DFT results

* the second intermediate in the aqueous cleavage of the Sc-O bond of Sc(OH)2(H2O)-OSc(OH)2(H2O) (a cluster model of Sc2O3) by H2O2 (keeping its O-O bond), 3 further explicit waters, etchant at 1 mol/L, a path on which the metal first binds the new group; at this point: with the bond whole and a new group other than water on the metal: ωB97M-V/SMD//B3LYP-D4 Sc-O Wiberg bond order (bond to the leaving group) 0.38, intrinsic atomic orbital charge on the central Sc 1.32 e, intrinsic atomic orbital charge on the leaving O -0.84 e
* the transition state in the aqueous cleavage of the Sc-O bond of Sc(OH)2(H2O)-OSc(OH)2(H2O) (a cluster model of Sc2O3) by acid hydrolysis with H3O⁺, 3 further explicit waters, etchant at 1 mol/L, hydrolysis; at this point: Sc-O breaks: ωB97M-V/SMD//B3LYP-D4 Sc-O Wiberg bond order (bond to the leaving group) 0.08, intrinsic atomic orbital charge on the central Sc 1.41 e, intrinsic atomic orbital charge on the leaving O -0.86 e
* first saddle point along the reaction coordinate for Sc–O cleavage by HF₂⁻ in water (Sc₂O₃ modeled as a Sc(OH)₂(H₂O)-OSc(OH)₂(H₂O) cluster), 3 further explicit waters, etchant at 1 mol/L, a path on which the metal first binds the new group; at this point: Sc-F forms: ωB97M-V/SMD//B3LYP-D4 Sc-O Wiberg bond order (bond to the leaving group) 0.46, intrinsic atomic orbital charge on the central Sc 1.38 e, intrinsic atomic orbital charge on the leaving O -0.85 e, Sc-F Wiberg bond order (forming bond) 0.13
* the second transition state in the aqueous cleavage of the Sc-O bond of Sc(OH)2(H2O)-OSc(OH)2(H2O) (a cluster model of Sc2O3) by HF with H3O⁺, 3 further explicit waters, etchant at 1 mol/L, its parts already together, a path on which the metal first binds the new group; at this point: Sc-O breaks: ωB97M-V/SMD//B3LYP-D4 Sc-O Wiberg bond order (bond to the leaving group) 0.05, intrinsic atomic orbital charge on the central Sc 1.50 e, intrinsic atomic orbital charge on the leaving O -0.87 e